DFT results

a short-circuited W(110)/Hf0.5Zr0.5O2(001)/W(110) capacitor with a polar Pca2_1 film (8 cation planes thick, ordered alloy, bcc W strained to fit the film, abrupt single-domain model, polarization counted from cubic fluorite, with W in place of all the outermost cations and 1 O added for each outermost cation at its top interface) was studied in LDA on r2SCAN+rVV10 geometries (remark: not checked against measurements; such voltages were far off in lab checks, mostly with the wrong sign), where its V_built-in (top-electrode minus bottom-electrode electron barrier, zero electric displacement) equals 0.25 V.

a wurtzite Al0.67Sc0.33N(0001) film sandwiched between Ti-terminated TiN(111) electrodes under short-circuit conditions (8 cation planes thick, ordered alloy with zigzag chains of the rarer cation, rock-salt TiN strained to fit the film, abrupt single-domain model, with 1 N removed and 1 O added for each outermost cation at its top interface) was studied in RPBE on r2SCAN+rVV10 geometries (remark: not checked against measurements; the electrode is strained by up to 5.6%; a band edge is near the Fermi level in r2SCAN+rVV10, so carriers may spill into the film; such voltages were far off in lab checks, mostly with the wrong sign), where its V_built-in (top-electrode minus bottom-electrode electron barrier, zero electric displacement) equals -0.50 V.

a short-circuited Mo(110)/Hf0.5Zr0.5O2(001)/Mo(110) capacitor with a polar Pca2_1 film (8 cation planes thick, ordered alloy, bcc Mo strained to fit the film, single domain, polarization counted from cubic fluorite, with In in place of all the outermost cations and 1/2 O removed for each outermost cation at its top interface) was studied in r2SCAN+rVV10 (remark: not checked against measurements; an interface reacted; such voltages were far off in lab checks, mostly with the wrong sign), where its V_built-in (top-electrode minus bottom-electrode electron barrier, zero electric displacement) equals 1.54 V.